Computed values

| compound | space group | method | result |
|---|---|---|---|
| SrLaCoH6 | F-43m | DFT-LDA | density of states within about 0.2 eV of the Fermi level 0.458 states/eV per atom; largest spin moment on one atom 0.000 μB |
| RhPt2Zn | I4/mmm | GGA-PBEsol | density of states within about 0.2 eV of the Fermi level 1.238 states/eV per atom; mean Fermi velocity 2.287 10⁵ m/s; spin polarisation near the Fermi level 2.09 %; shear modulus (Hill average) 77.24 GPa; Young's modulus (Hill average) 209.4 GPa; elastic constant C11 310.6 GPa |